Computed values

Q: What does MACE-MPA-0+D3(BJ) (machine-learned potential) give for Mg2GeSiN4 (I-4)?
A: The heat of formation is -1.04 eV per atom.

Task: estimate the LDA result for ScInNb2O8 (P2).
Answer: heat of formation -3.06 eV per atom

Q: What does PBEsol give for Na2AgAuF4 (Pm)?
A: The heat of formation is -1.64 eV per atom.

Q: What does PBEsol give for ZnAlSbS (R3m)?
A: The heat of formation is -0.39 eV per atom.

Q: What does HSE06 give for Cs2AgIrCl6 (Fm-3m)?
A: The heat of formation is -1.26 eV per atom.

Task: estimate the PBEsol+D3(BJ) result for Li6OSI2 (Fm-3m).
Answer: heat of formation -1.78 eV per atom

Q: What does PBEsol give for EuAg2GaGe (I4mm)?
A: The heat of formation is -0.42 eV per atom.

Q: What does PBEsol give for BeTlAlSe4 (I-4)?
A: The heat of formation is -0.56 eV per atom.

Q: What does AM05 give for ordered AlAs0.25Sb0.75 (Amm2) (remark: doubtful: it includes the strain energy of another functional's geometry)?
A: The heat of formation is -0.15 eV per atom.

Q: What does HSE06 give for SrAgI2Br (C2)?
A: The heat of formation is -1.42 eV per atom.

Q: What does LDA give for SrZnOTe (P63mc) (remark: doubtful: it includes the strain energy of another functional's geometry)?
A: The heat of formation is -1.75 eV per atom.

Task: estimate the SCAN result for Mg4Au4Al3Ga (P-43m) (remark: doubtful: it includes the strain energy of another functional's geometry).
Answer: heat of formation -0.65 eV per atom

Q: What does PBEsol give for Li4SrAs2 (R-3m)?
A: The heat of formation is -0.87 eV per atom.

Q: What does MACE-MPA-0 (machine-learned potential) give for AuPdAgIn (Pmmm)?
A: The heat of formation is -0.27 eV per atom.

Q: What does r²SCAN+rVV10 give for CdZn5S4Se2 (P3m1) (remark: doubtful: it includes the strain energy of another functional's geometry)?
A: The heat of formation is -0.89 eV per atom.

Task: estimate the PBEsol result for SrLaCo (Cmcm).
Answer: heat of formation 0.02 eV per atom